Simulation summary

With B2GP-PLYP-D3(BJ)//ωB97X-D3(BJ), we obtain for the gas-phase dissociation HfCl3(NEtMe) → HfCl3 + NEtMe (remark: not checked against measurements) a bond dissociation energy at 0 K of 4.35 eV.